DFT results

Sc2AsTe (P63/mmc), neutral Sc vacancy, 32-atom cell, from the pure elements by LDA (remark: doubtful: it includes the strain energy of another functional's geometry) => defect formation energy 3.07 eV
GeSbTe$_3$ (R3m), ultrathin sheet, thickness of 2 layers by rVV10 => cleavage energy 0.51 J/m2